r2SCAN gives CsCl-type ammonium chloride in No. 215 a V/N of 9 Å³ per atom. r2SCAN+rVV10 predicts that Cs4Br9Cl3 in No. 6 has a V/N of 36 Å³ per atom. r2SCAN predicts that Li2Mg2HgCd5 in No. 166 has a V/N of 20 Å³ per atom. PBEsol gives K2BaMgPt in No. 129 a V/N of 44 Å³ per atom. r2SCAN+rVV10 predicts that Ga4P4Se3S13 in P1 has a V/N of 24 Å³ per atom. HSE06 predicts that YGaSb2O8 in No. 13 has a V/N of 11 Å³ per atom. r2SCAN predicts that SrCa2Mg6N6 in P-3m1 has a V/N of 13 Å³ per atom. r2SCAN+rVV10 gives Cu2MoTe4 in I-42m a V/N of 28 Å³ per atom.